Sr₂MnFeO₆ (space group P4/mmm, No. 123) by PBE → density of electronic states g(E) within roughly 0.2 eV on either side of the Fermi level 0.206 states/eV per atom, spin polarisation near the Fermi level 18.55 %, highest spin magnetic moment among all atomic sites 2.830 μB